Calculated properties

| compound | theory | remark | effective work function [eV] |
|---|---|---|---|
| In3Ni on top of amorphous Al2O3 | DFT-r2SCAN | a learned potential made the glass; this method failed a lab check: effective work function on HfO₂ | 4.025 |